Compound & Space group & Case & Functional & Result \\
\hline
tetragonal BaAl₂Si₂ & I4/mmm, No. 139 & point defect V_Si⁰, 25-atom cell & OFR2 & DOS within ~0.4 eV of E_F 0.327 states/eV per atom \\
monoclinic Ba₂Hf₃O₈ & C2/m, No. 12 & - & MACE-MPA-0 (machine-learned potential) & cell volume per atom 17 A^3/atom \\
RhPt2Zn & Cmmm & neutral Pt vacancy, 32-atom cell & DFT-r2SCAN & DOS within ~0.4 eV of E_F 0.755 states/eV per atom \\
monoclinic MgZn₅O₆ & C2/m, No. 12 & (100)-oriented surface, 19.1 Å film & HISS & VBM depth below vacuum 6.3 eV \\
monoclinic Sr₂ZnNBi & P2₁/m, No. 11 & - & DFT-HSE06 & theoretical maximum gap around the Fermi energy 0.627 eV; theoretical energy gap between occupied and unoccupied states 0.627 eV \\
hexagonal BaCu₂Al & P6₃/mmc, No. 194 & - & HSEsol & theoretical energy gap 0.0 eV \\
Zr3Ta5C8 & C2/m & neutral C vacancy (site 3 of 4), 48-atom cell & HISS & DOS within ~0.4 eV of E_F 0.193 states/eV per atom \\
rhombohedral InGa₂AlO₆ & R-3, No. 148 & (11-20)-oriented surface, 10.3 Å film & DFT-HSE06 & surface energy γ 1.2 J/m2 \\